DFT results

1. orthorhombic Hf2Zr4CN5 [Pmmm], neutral V_Zr (site 1 of 3), 48-atom cell, from the pure elements: DFT-LDA (remark: doubtful: it includes the strain energy of another functional's geometry) formation energy 5.13 eV
2. MgScRhIn3 [Pmma], La substituting for Sc, 1 in 4: hybrid DFT (HSE06) substitution energy -0.72 eV
3. monoclinic Pt5Pd7 [Cm], neutral V_Pt (site 2 of 5), 36-atom cell, Pd-rich: PET-MAD-S 1.6 (machine-learned potential) formation energy 1.14 eV
4. (100)-oriented tetragonal Zr2TiGa2 surface [P4/mbm], 10.5 Å film: hybrid DFT (HSE06) work function 3.79 eV
5. cubic ordered Hf0.25Zr0.75P [Pm-3m], neutral C_i, 32-atom cell, from the pure elements: hybrid DFT (HSE06) (remark: doubtful: it includes the strain energy of another functional's geometry) formation energy 3.31 eV
6. trigonal BeTlSbCl6 [P3], sheet, 1 layer: hybrid DFT (HSE06) (remark: doubtful) electron affinity 1.46 eV
7. V5Au [Cmmm], Ag substituting for Au, 1 in 4: DFT-LDA (remark: doubtful: it includes the strain energy of another functional's geometry) substitution energy 1.11 eV
8. tetragonal Ru2Al3 [I4/mmm], Co_Al (next to 6 Al and 8 Ru), 1 in 15: DFT (r2SCAN) lattice constant a 3.074 Å, lattice constant c 14.26 Å, mean distance from the doped site to its 14 nearest neighbours 2.779 Å, change in volume per atom -0.305 %
9. orthorhombic PdAg5 [Cmmm], Au_Pd, 1 in 6: DFT (r2SCAN) (remark: doubtful) substitution energy 0.11 eV
10. triclinic ordered LaAl0.25Ga0.75O3 [P-1]: HISS calculated band gap 6.59 eV
11. MgRh2Bi4 [R-3m]: hybrid DFT (HSE06) density of states within about 0.4 eV of the Fermi level 0.439 states/eV per atom
12. orthorhombic CrSeI [Pmmn], sheet, 3 layers: hybrid DFT (HSE06) electron affinity 5.07 eV